First-principles data

We ran ωB97M-V//ωB97X-D3(BJ) on gaseous AuMe3(PMe3) (name: trimethyl(trimethylphosphine)gold) (remark: not checked against measurements) and found that its vertical ionization energy is 8.05 eV and its adiabatic ionization energy is 7.52 eV.
We ran binary-encounter-Bethe (BEB) theory on Hartree-Fock orbitals with an ωB97M-V threshold on gaseous P(OMe)2 (name: dimethoxophosphorus) (remark: not checked against measurements) and found that its electron-impact ionization rate coefficient (Maxwellian electrons, kT = 2 eV) is 4.4e-16 m³/s, its electron-impact ionization rate coefficient (Maxwellian electrons, kT = 3 eV) is 2.6e-15 m³/s, its electron-impact ionization rate coefficient (Maxwellian electrons, kT = 5 eV) is 1.4e-14 m³/s and its electron-impact ionization rate coefficient (Maxwellian electrons, kT = 10 eV) is 7.3e-14 m³/s.
When a Siᵢ center in 3C-silicon carbide (most stable geometry for each charge state) is calculated with HSE06 (remark: not checked against measurements), the relaxation volume (charge +4, Fermi level at the valence band top) is 9.4 Å³, the relaxation volume (charge +4, Fermi level at the conduction band bottom) is 7.8 Å³, the slope of the formation energy with tensile biaxial strain in the (001) plane (charge +4, Fermi level at the valence band top) is -181 meV/% and the slope of the formation energy with tensile strain under uniaxial stress along [110] (charge +4, Fermi level at the valence band top) is -96 meV/%.
We ran HSE06 on r2SCAN+rVV10 geometries on an unsupported (011) nanosheet comprising 8 cationic layers of orthorhombic Pca21-HfO₂ (c-axis polarization, per 37 Å² cell: 1 extra OH⁻ on the positive side, 1 extra H⁺ on the negative side) (remark: not checked against measurements; sensitive to the arrangement of H; the k-mesh can miss a band edge) and found that its electron affinity (from the bulk band edge, polarization's positive face) is 2.16 eV and its electron affinity (from the bulk band edge, polarization's negative face) is 0.66 eV.
We ran r2SCAN-D4/SMD//B3LYP-D4 with no outer waters and a literature proton hydration energy on the aqueous equilibrium [PO3(OH)]²⁻ ⇌ [PO4]³⁻ + H⁺ (remark: the same calculation in ωB97M-V/SMD missed its lab check; the method's mean absolute error on like measurements is 4.0 log units) and found that its pKa at 25 °C is 23.1.
When La substituting for Ta in a stack of amorphous Ta₂O₅ sandwiched between TiN(001) electrodes, with 5.2 nm⁻² of excess O (interface #1, 10.3 Å from the electrode's outermost atomic layer, in amorphous Ta₂O₅, CN = 7 (O), 8.6×10¹³/cm²) is calculated with r2SCAN (remark: one site in one model), the charge state at the electrode's Fermi level is -2 e, the number of Bader electrons that the electrode gains from the defect is -0.54, the Bader charge of the La atom is 2.22 e and the length of the La atom's shortest bond, to O is 2.26 Å.
We ran r2SCAN+rVV10 on one NH3 molecule in compacted SiO₂ glass (at one supercell's bottleneck, ringed by 10 Si and 10 O atoms and centred 1.52 Å from the nearest atom of the empty host, with a closest H–O contact of 1.79 Å) (remark: not checked against measurements; the glass is a bond-switching model; one of the path's saddles is unconfirmed, so the barrier may be too low; a lower path may be missing) and found that its barrier to permeation (highest point of the easiest path through the glass, relative to the free gas) is 0.93 eV, its barrier to diffusion (highest point of the easiest path through the glass, relative to the lowest site) is 1.73 eV and its zero-point correction to the barrier to permeation is 0.18 eV.
When the ligand transfer F* + AlCl(CH3)2 → CH3* + AlFCl(CH3), which hands CH3 to a top Zn atom (originally bonded to 5 F) on ZnF₂(110) (in-plane supercell area: 1.65 nm2) is calculated with r2SCAN+rVV10, the zero-point correction to the activation barrier (from the adsorbed state) is -0.01 eV, the zero-point correction to the transition-state energy (relative to the separated reactants) is 0.00 eV, the zero-point correction to the adsorption energy before reaction is 0.02 eV and the zero-point correction to the reaction energy (from the separated reactants to the separated products) is 0.01 eV.